Crystal	Space group	Case	experiment	Method	Remark	Result
NiPt₂Co	Pmmm	-	-	DFT-PBEsol	-	net magnetic moment 0.8 μB per atom
CaAlBSnO6	R3	-	-	MS2	doubtful: it includes the strain energy of another functional's geometry	energy of mixing from CaB2SnO6 and CaAl2SnO6 in the R-3 structure 159.5 meV/atom
MoTiSeTe₃	P3m1	Cl on the Te site (site 1 of 3), 16.7% Cl substitution	-	rev-vdW-DF2	doubtful	net spin moment of the cell 0.927 μB; largest spin moment on one atom 0.669 μB
Hg₅SSe₂Te₂	R3m	-	-	PET-MAD-S 1.6 (machine-learned potential)	-	lowest optical phonon at the zone centre (negative if imaginary) 15.26 cm⁻¹
Cd₂CaP₂	P3̄m1	(112̄0) surface, t_film = 4.3 Å	-	PBE+D3	-	ionization potential 4.6 eV
MgCuO2	I41/amd	(001) surface, 6.8 Å film	-	DFT-PBE	-	surface energy 0.6 J/m²
indium(I) chloride	Cmcm	Cd on the In site, 12.5% Cd substitution	-	vdW-DF	-	net spin moment of the cell 1 μB; largest spin moment on one atom 0.571 μB
Al₃Mg	Cmmm	Pb on the Al site (next to 8 Al and 4 Mg), 1/24 substitution	-	DFT-r2SCAN	doubtful: it includes the strain energy of another functional's geometry	substitution energy 0.9 eV
SnSeS	Imma	-	-	PET-OMAD-S (machine-learned potential)	-	volume 24 Å³ per atom
GeSi₅N₈	I4̄	neutral missing Si atom (site 1 of 2), 28-site supercell, all Δμ = 0 relative to the elemental phases	-	DFT-PBE	-	formation energy 10.1 eV
PdTeSe	P3m1	(112̄0) surface, t_film = 5.8 Å	-	DFT-PBEsol	-	mean distance to the nearest neighbour 2.514 Å; distance between the film's outermost nuclei 3.690 Å; shortest distance between two atoms 2.436 Å
LiPSe₂	Cc	-	-	DFT-PBE	-	formation energy -0.5 eV per atom
cubic perovskite potassium manganese trifluoride	-	Sr on the K site, 1/8 substitution	-	DFT-PBEsol	doubtful	net spin moment of the cell 0.001 μB; largest spin moment on one atom 4.361 μB
PtBi2	I4/mmm	(100) surface, 8.5 Å film	-	DFT-PBE	-	density of states within about 0.2 eV of the Fermi level 0.466 states/eV per atom
Al₅P₃Sb₂	R3m	-	-	DFT-HSE06	-	computed widest gap near the Fermi level 1.065 eV; computed gap between filled and empty levels 1.065 eV
In₂PSb	R3̄m	-	-	DFT-PBE	-	density of states within about 0.2 eV of the Fermi level 0.489 states/eV per atom; mean Fermi velocity 7.848 10⁵ m/s
CuPt-ordered GaInP₂	R3m	(112̄0) surface, t_film = 6.1 Å	-	PBE0@PBE	-	ionization potential 6.1 eV
AlMoSi	P3₂12	Zn on the Al site, 1/9 substitution	-	DFT-PBEsol	-	lattice constant a 4.719 Å; lattice constant c 6.562 Å; mean distance from the doped site to its 10 nearest neighbours 2.662 Å; change in volume per atom -0.096 %
Sb₂SeTe₂	P2₁/m	-	-	DFT-PBEsol	doubtful: it includes the strain energy of another functional's geometry	formation energy -0.1 eV per atom
Ga₄YLi	P6̄m2	-	-	DFT-PBEsol	doubtful: it includes the strain energy of another functional's geometry	formation energy -0.5 eV per atom
anatase hafnia	I4₁/amd	-	-	DFT-PBEsol	-	highest zone-centre vibration of the computed cell 807.1 cm⁻¹
Al₄In₂As₃P₃	P3m1	-	-	DFT-PBEsol	-	mean electron effective mass 0.40 electron masses
Ga₂SbAs	P4̄m2	neutral missing Sb atom, 32-site supercell, all Δμ = 0 relative to the elemental phases	-	SevenNet-0 (machine-learned potential)	-	formation energy 1.8 eV
Bi₂Sb₂Se₃TeS₂	Cm	-	-	DFT-HSE06	doubtful: it includes the strain energy of another functional's geometry	energy of mixing from Bi2Sb2Se3Te3 and Bi2Sb2Se3S3 in the Cm structure -11.02 meV/atom
beta-FeB	Pnma	(001) surface, 8.0 Å film	-	PET-OMat-S (machine-learned potential)	-	surface energy 2.8 J/m²
bismuth(III) telluride	R3̄m	2D slab, 2-layer slab	bulk Bi2Te3 (R-3m): smallest direct gap 0.18 eV	DFT (LDA)	-	computed smallest direct gap 0.550 eV
Ga₃AlAs₂Bi₂	Cm	(010) surface, t_film = 10.8 Å	-	PBE+D3	-	ionization potential 4.5 eV
wurtzite cadmium sulphide	-	Bi on the S site, 1/18 substitution	-	AM05	-	computed gap between filled and empty levels 0.000 eV
In₃B₂AlSb₆	P2	Sn on the Sb site (next to 1 B), 1/12 substitution	-	DFT-PBEsol	-	substitution energy 0.3 eV
Pb₂CdCl₆	P3̄1m	-	-	DFT-PBEsol	-	hole mass (harmonic mean over directions) 0.727 m_e; shear modulus (Hill average) 10.99 GPa; Young's modulus (Hill average) 30.09 GPa; elastic constant C11 52.88 GPa; elastic constant C12 33.96 GPa; elastic constant C13 32.96 GPa
SnHfO₄	I4₁/a	-	-	HSEsol	-	computed band gap 4.5 eV
NiCoHfSi₂	I4̄m2	-	-	PET-OMat-S (machine-learned potential)	-	shear modulus (Hill average) 81.24 GPa; Young's modulus (Hill average) 211.6 GPa; elastic constant C11 252.2 GPa; elastic constant C12 124.2 GPa; elastic constant C13 146.1 GPa; elastic constant C33 275.7 GPa